With r2SCAN, we obtain for the sulfur–platinum complex (S_Si–Pt_Si) in Si (net spin moment: 0 μB for charge +2, 1 μB for charge +1) (remark: the carrier changes its orbital on the way; other motions may carry the capture; such barriers missed their lab check, and real ones can be far lower) a Marcus barrier for conduction-band electron capture by the +2 charge state of 0.96 eV.